Computed values

| compound | space group | method | remark | gap slope with pressure [meV/GPa] | theoretical gap slope with log volume [eV] | theoretical least direct gap slope with log volume [eV] | hydrostatic bulk modulus [GPa] |
|---|---|---|---|---|---|---|---|
| Ba2NdBiO6 | C2/m | r2SCAN | 4f levels left out | 47.2 | -5.65 | -6.92 | 120 |